Within r²SCAN+rVV10, the (100) surface of TiNi2Al5 (I4/mmm) (7.8 Å film) is found to have a work function of 4.60 eV.
A (001) surface slab of ZrS2 (~13 Å thick) was studied in HISS+SOC, where its calculated band gap equals 1.62 eV.